La<sub>2</sub>AgAl<sub>3</sub> (P6<sub>3</sub>/mmc) by r²SCAN -> bulk elastic modulus 72 GPa
Co4Ni7Ir (P-1) by r²SCAN -> shear modulus G 110 GPa, E-modulus 283 GPa, Poisson coefficient 0.29, D<sub>calc</sub> 10.6 g cm⁻³, bulk modulus B 228 GPa, elastic anisotropy (universal index) 1.1
ScRu<sub>5</sub>Ga<sub>4</sub> (P4/mmm) by r²SCAN -> net spin moment 0.06 μB/atom
Li<sub>2</sub>ScIO<sub>6</sub> (R3) by r²SCAN -> E<sub>hull</sub> 0.0 meV atom⁻¹, cohesion energy 4.42 eV per atom, D<sub>calc</sub> 4.49 g cm⁻³, ΔE<sub>f</sub> with SOC -1.865 eV per atom
Rb2CdBr4 (P21/m) by r²SCAN+rVV10 -> avg. Bader charge (Rb) 0.86 e, avg. Bader charge (Cd) 0.98 e, avg. Bader charge (Br) -0.67 e
MgAm2VO6 (C2/m) by r²SCAN+U -> local magnetic moment on Am 5.48 μB, local magnetic moment on V 0.81 μB
Ca<sub>8</sub>Mg<sub>2</sub>Au (C2/m) by r²SCAN -> Re(ε) at 633 nm -8.0, imaginary permittivity ε″ at 633 nm 5.9
HgTl2S (R3m) by r²SCAN+rVV10 -> plasma frequency 1.44 eV, rms electron group velocity at E<sub>F</sub> 4.91 ×10⁵ m/s, ρ·λ 122 ×10⁻¹⁶ Ω m², ω<sub>p</sub>,min 1.24 eV, largest principal plasma frequency 1.79 eV, resistivity–mean free path product along the best axis 90.6 ×10⁻¹⁶ Ω m²